{"compound": "α-cristobalite SiO2(101) surface with 4.9 single silanol groups per nm²", "system": "band of the Sn-O stretch of OH bonded to Sn (the higher in wavenumber of 2 such; one mode per cell) at the reacting site before the step Sn-O-H* + HfCl4 → Sn-O-HfCl3* + HCl (earlier: SnCl4 binds at O-H and loses Cl as HCl, then H2O replaces the grafted group's Cl with OH, releasing HCl (three times)), in-plane cell area of 1.6 nm²", "method": "PBEsol", "average length of the bonds undergoing the stretching vibration [Å]": 1.965}
{"compound": "Mn interstitial inside the layer of free-standing monolayer 2H-MoSe2", "method": "r²SCAN+rVV10 + spin-orbit coupling", "remark": "the same atoms are lower as another defect; such values missed their lab check", "trap level Et − Ev (+/0) [eV]": 0.38, "trap depth Ec − Et (+/0) [eV]": 1.08, "(+1/0) charge transition level relative to the vacuum level [eV]": -5.10, "trap level Et − Ev (0/-) [eV]": 1.51, "trap depth Ec − Et (0/-) [eV]": -0.05, "(0/-1) charge transition level relative to the vacuum level [eV]": -3.97}
{"compound": "cobalt at the coincidence-lattice interface between the (110) face of Mo and the (001) face of TiN", "system": "ground-state solute site, one solute per 0.84 nm² of interface, lattice-matched at 12:10 surface cells with a 26.2° twist, TiN strained by -1.9% and -4.1%", "method": "r2SCAN", "remark": "an idealized interface, with no sites tried inside the TiN", "distance between the cobalt solute and its closest molybdenum neighbor [Å]": 2.40, "distance between the cobalt solute and its closest titanium neighbor [Å]": 2.56, "q_Bader of the Co solute [e]": -0.93, "magnetic moment of the Co solute (Hirshfeld) [Bohr magnetons]": 0.81, "Co solute Voronoi volume [Å^3]": 12.7}
{"compound": "InSb (F-43m) with Zn replacing 3.12% of the In atoms (4.5×10²⁰ cm⁻³)", "system": "periodic impurity array (q = 0), undoped r2SCAN+rVV10 latt. params., w/o SOC", "method": "TASK on r²SCAN geometries", "remark": "not checked against measurements", "band velocity at the Fermi surface normalized to the undoped band's (corrected for the dopant array's band folding)": 0.99, "Bloch spectral weight of the unfolded band at the Fermi level EF [%]": 99, "relative Zn weight in the band's Fermi-surface states [%]": 1.0, "fraction of the band on the replaced host atom prior to doping, at the Fermi surface [%]": 0.6}
{"compound": "second transition state in the aqueous cleavage of the Si-O bond of SiH(SiH3)2-OH (a cluster model of silicon) by water (helped by H3PO4)", "system": "3 further explicit waters, etchant at 1 mol/L, associative path; at this point: Si-O breaks and H transfer", "method": "ωB97M-V/SMD//B3LYP-D4", "WBI of the Si–O bond to the leaving group": 0.21, "IAO charge on the central Si atom [e]": 0.61, "IAO partial charge of the leaving oxygen atom [e]": -0.74}
{"compound": "nitrogen dangling bond with two Al neighbours and one Ga neighbour plus an added F atom, near the interface of SiO2 grown on the polar faces of Al0.25Ga0.75N", "system": "SiO2/Al0.25Ga0.75N interface 2, nitrogen-polar (000-1) orientation of the Al0.25Ga0.75N, 1.0 Å into the Al0.25Ga0.75N", "method": "HSE06", "remark": "one site in one model; the site was built around H, so may be tight; a lower structure may be missing; not checked against measurements", "passivation energy ΔE_pass w.r.t. molecular F2 at EF − E_VBM = Eg/2 in Al0.25Ga0.75N (< 0 if exothermic) [eV]": -1.01, "passivation reaction energy (negative if exothermic) from HF, releasing 1/2 H2, Fermi level at mid-gap of Al0.25Ga0.75N [eV]": 1.89}
{"compound": "bare rutile SnO2(110)", "system": "ordered monolayer of the sulfonic acid C18H38O3S (R-SO3H → RSO3* + H*, R = octadecyl, H* on a surface anion), 2-molecule cell, 3.11 molecules/nm²", "method": "optB88-vdW on rev-vdW-DF2 geometries", "remark": "not checked against measurements; sensitive to the slab's thickness", "energy of reaction per attached molecule starting from the unfunctionalised substrate and the gas (negative if downhill) [eV]": -4.81}
{"compound": "(2×1)-reconstructed Ge(100) surface with one Ge–OH and one Ge–H per dimer, all Ge–OH on the same side of the row", "system": "N atom (in C8H25HfN4; bonded to H, 2 C and Hf) of reacted Hf(NMe2)4 (turned into C8H26HfN4O (with H2O from the slab, on Ge and O)), adsorption density 0.78 nm⁻²", "method": "r²SCAN+rVV10", "remark": "other products may be lower", "d(N–H) [Å]": 1.02, "d(N–C) [Å]": 1.47, "d(N–Hf) [Å]": 2.39, "vertical distance above the highest heavy atom of the adsorbate-free surface [Å]": 2.0}
{"compound": "amorphous oxide with a metal composition of In:Ga:Zn = 2:1:2", "system": "In atom (bonded to 5 O; to 6 O without the defect; 2.61 Å from the defect) at an O vacancy (charge +2; the missing O was bonded to 2 In, 1 Ga and 1 Zn; nearest metals Ga at 1.6 Å, Zn at 2.1 Å, In at 2.6 Å, In at 2.8 Å and Zn at 3.4 Å)", "method": "r2SCAN", "remark": "such values missed their lab check, which had only other elements; a learned potential made the glass", "C_Q(¹¹⁵In) [MHz]": -220, "EFG tensor asymmetry": 0.78}
{"compound": "rupture of the Si–N bond of SiH(OH)2-NHSiH3 (a molecular model of silicon nitride) by the HF2⁻ anion together with the NH4⁺ cation in water", "system": "associative route in 1 M pre-associated etchant with 3 extra explicit solvent waters", "method": "B3LYP-D4/C-PCM", "remark": "this method missed its lab check; ωB97M-V's Si-N barriers are far below those from measured etch rates", "Gibbs free energy increase at 25 °C between the two points that define the ωB97M-V barrier [kJ mol⁻¹]": 53.3}
{"compound": "bimolecular gas-phase addition step SiH2Cl2 + RuOF4 → Ru(SiH2ClO)ClF4", "method": "ωB97M-V on a saddle from the learned potential OrbMol-v2", "remark": "not checked against measurements; DFT didn't confirm this saddle", "triplet-path TS energy relative to the isolated reactants (electronic, no ZPE) [kJ mol⁻¹]": 145.3}
{"compound": "ferroelectric o-phase (Pca21) Hf0.5Zr0.5O2 (001) layer between two grounded Mo (110) contacts", "system": "8 cation planes thick, ordered alloy, bcc Mo strained to fit the film, abrupt single-domain model, polarization counted from cubic fluorite, with Sr in place of all the outermost cations and 1 O removed for each outermost cation at its top interface, polarized away from the top interface, at the interface that the polarization points toward", "method": "r²SCAN+rVV10", "remark": "not checked against measurements; the film reconstructed here", "area-normalised count of contacts from film zirconium to electrode molybdenum [per nm²]": 13.9, "shortest Zr(film)–Mo(electrode) distance [Å]": 2.81, "average Zr(film)–Mo(electrode) bond length [Å]": 3.20}
{"compound": "zinc blende GaSb", "space_group": "F-43m, No. 216", "system": "(Va_Sb–Be_Ga) defect complex, charge 0, Cs symmetry, local vibrational mode: the highest of 3", "method": "r2SCAN", "harmonic frequency [cm^-1]": 513, "harmonic vibrational frequency (64-site supercell, single k-point) [cm^-1]": 516}
{"compound": "WSi2", "space_group": "I4/mmm, No. 139", "system": "freestanding 1.14 nm (110) film, 5 atomic planes, ordered array of 5.6 O adatoms per nm² on the upper surface, at 300 K, current flow in the [1-1-1] direction", "method": "PBEsol + non-self-consistent spin-orbit coupling on rescaled r²SCAN geometries", "remark": "not checked against measurements", "Sharvin conductance per unit width with EF shifted by -0.2 eV [G₀/nm]": 6.14, "Sharvin conductance per unit width with EF shifted by -0.1 eV [G₀/nm]": 5.83, "Sharvin conductance per unit width with EF shifted by +0.1 eV [G₀/nm]": 4.62, "Sharvin conductance per unit width with EF shifted by +0.2 eV [G₀/nm]": 4.17}
{"compound": "freestanding (001)-oriented film of θ-phase Al2O3 (C2/m, 6 cation layers thick)", "system": "planes indexed in a 11.8 × 2.9 × 5.6 Å lattice, (2×1) surface mesh, loading of 2 H2O/34 Å² on each face", "method": "PBEsol on r²SCAN+rVV10 geometries", "remark": "the same calculation in r2SCAN+rVV10 missed its lab check", "average adsorption energy E_ads per H2O molecule, referenced to the clean slab (negative if favourable) [eV]": -2.311}
{"compound": "polar orthorhombic (Pca21) Hf0.5Zr0.5O2 with Ba on 3.12% of the cation sites and compensating vacancies on 1.56% of the O sites", "system": "(111) film at +3% biaxial strain, one quasi-random Zr16Hf15BaO63 cell, uniform polarization reversal with oxygen crossing the cation planes, through Pbcm", "method": "HSE06 on r²SCAN+rVV10 geometries", "remark": "not checked against measurements", "ferroelectric switching barrier [meV per formula unit]": 189.1}